DFT results

Q: What does DFT (PBEsol) give for Cs2SeF4Cl2 (space group I4/m)?
A: The hole mass (harmonic mean over directions) is 3.404 m_e, the shear modulus (Hill average) is 3.86 GPa, the Young's modulus (Hill average) is 8.08 GPa, the elastic constant C11 is 12.98 GPa and the elastic constant C12 is -1.38 GPa.

Task: estimate the r2SCAN+SOC result for Ga_Mo in rhombohedral MoB2 (1 out of 8).
Answer: substitution energy 3.32 eV

Q: What does SCAN+rVV10 give for Va_Cu^{×} in Au2CuSn3 (space group #149) (36 atoms per supercell)?
A: The density of states within about 0.4 eV of the Fermi level is 0.368 states/eV per atom.

Task: estimate the MS1 result for the (010) Sr6N2OF3 surface (space group #12) (11.1 Å slab) (remark: doubtful: the average over energy may be far from the value at the Fermi level itself, and can even change the other way).
Answer: density of states within about 0.2 eV of the Fermi level 0.187 states/eV per atom

Q: What does OFR2 give for BaIr2B2 (space group I4/mmm) (remark: doubtful: it includes the strain energy of another functional's geometry)?
A: The formation energy is -0.56 eV/atom.

Task: estimate the r2SCAN meta-GGA result for Ag_Pd (site 1 of 3) in La2Pd4Ge3Si (space group #115) (1 out of 16).
Answer: substitution energy 1.00 eV

Q: What does HSE06 hybrid DFT give for Ni_Co^{×} in NbCo4Ni (space group #216) (24 atoms per supercell, pure elements as reference) (remark: doubtful: it includes the strain energy of another functional's geometry)?
A: The formation energy is -0.59 eV.

Task: estimate the r2SCAN meta-GGA result for the (111) surface of ZrCd3 (space group Pm-3m) (7.5 Å film).
Answer: surface energy 1.22 J/m2